{"compound": "IGZO (ZnInGaO4)", "space_group": "R3m", "system": "vanadium substituting for Ga, modeled as ordered, q = +2 defects at 1E20/cm³, 300 K, single-mode relaxation-time approximation, no phonon scattering by electrons or holes", "method": "HSE06 (partly with r2SCAN force constants) + T-matrix and Boltzmann transport", "remark": "the same calculation in r2SCAN missed its lab check on dopants that give free carriers; the defect's scattering is probably a little low; the real, disordered material conducts heat much less well", "phonon mean free path (below which 50% of the heat is carried) [nm]": 170}